{"compound": "orthorhombic Li2PbTiSe4", "space_group": "Pmm2, no. 25", "method": "PET-OMat-S (machine-learned potential)", "enthalpy of formation [eV atom⁻¹]": -0.93}
{"compound": "tetragonal KYSn2O6", "space_group": "I-42m, no. 121", "method": "GGA-PBEsol", "enthalpy of formation [eV atom⁻¹]": -2.16}
{"compound": "hexagonal Eu6ZnIn", "space_group": "P-6m2, no. 187", "method": "r²SCAN", "remark": "doubtful: it includes the strain energy of another functional's geometry", "enthalpy of formation [eV atom⁻¹]": -0.20}
{"compound": "rhombohedral NiCu5Al2", "space_group": "R-3m, no. 166", "method": "GGA-PBE", "enthalpy of formation [eV atom⁻¹]": -0.22}